At the PBEsol0 level, NaCuMnTe2 in P3m1, #156 shows a magnetic moment of 1.00 μ_B/atom.

At the DFT-PBEsol level, V5Pt in Cmmm, #65 shows a theoretical bandgap of 0.00 eV.

At the DFT-r2SCAN level, NaCuBrI in P3m1, #156 (remark: doubtful) shows a directionally averaged hole effective mass (harmonic mean) of 0.711 mₑ.

According to DFT (LDA), a two-dimensional structure of Co2AsTe2 (two monolayers in the same orientation, tellurium above tellurium) has a D(E) averaged from about 0.2 eV below to about 0.2 eV above EF of 0.605 states/eV per atom and a binding energy per unit area between the two layers of 0.138 J m-2.

According to PBEsol+D3(BJ), LaAg2AlPb in I4mm, #107 (1:1 superlattice) has a D(E) averaged from about 0.4 eV below to about 0.4 eV above EF of 0.419 states/eV per atom.

At the PET-OMAD-S+D3(BJ) (machine-learned potential) level, Sc2InAlN4 in Pm, #6 shows a cell volume per atom of 13.1 Å^3/atom.

According to DFT-r2SCAN, V2Ru4ZnSi in P4/nmm (2 + 2 superlattice) has a formation energy of -0.55 eV per atom.

At the DFT-PBEsol level, CsCu2Cl2I in P21/m shows a theoretical bandgap of 2.06 eV.